Compound & Space group & Method & Result \\
\hline
FrAs2 & C2/m & r²SCAN+rVV10 & average Bader volume of Fr 41.6 Å^3; average Bader volume of As 31.1 Å^3 \\
yttrium ruthenium iridium germanide (Y2RuIr3Ge4) & P-4m2 & r²SCAN & average Bader volume of Y 15.2 Å^3; average Bader volume of Ru 18.9 Å^3; average Bader volume of Ir 23.1 Å^3; average Bader volume of Ge 14.7 Å^3 \\
FeV2Se4 & C2/m & r²SCAN & average Bader volume of Fe 11.2 Å^3; average Bader volume of V 10.6 Å^3; average Bader volume of Se 25.7 Å^3 \\
Bi2CoTiO6 & Pm & r²SCAN+U & average Bader volume of Bi 19.7 Å^3; average Bader volume of Co 10.2 Å^3; average Bader volume of Ti 7.5 Å^3; average Bader volume of O 13.6 Å^3 \\